Simulation summary

## rhombohedral ordered Al0.75Ga0.25GeSe (R-3m, no. 166)
DFT-LDA results
mean electron mass: 0.35 m_e

## SiC (P3m1)
rVV10 results
mean electron mass: 0.37 m_e
expt.: SiC (phase not stated): electron mass 0.6 m_e

## orthorhombic Lu2SSe2 (Immm, no. 71)
SCAN results
mean electron mass: 0.38 m_e

## monoclinic Sc3InGa2Al4P10 (C2, no. 5)
DFT (PBEsol) results
mean electron mass: 0.60 m_e

## rhombohedral Rb4BeAsP (R3m, no. 160), at the lattice parameters of Cs4BeAsP
DFT (PBEsol) results
mean electron mass: 0.26 m_e

## tetragonal Rb4WO5 (I4, no. 79), at the lattice parameters of Cs4WO5
r2SCAN meta-GGA results
mean electron mass: 0.61 m_e

## monoclinic Pb3STeSe (C2/m, no. 12), +1.2% (100) biaxial strain
DFT (PBEsol) results
remark: doubtful: the gap is so narrow that the bands may be inverted
mean electron mass: 0.11 m_e

## triclinic MgAgInSe2S (P1, no. 1), ordered P1 structure with 56% unlike-atom pairs
r2SCAN meta-GGA results
mean electron mass: 0.16 m_e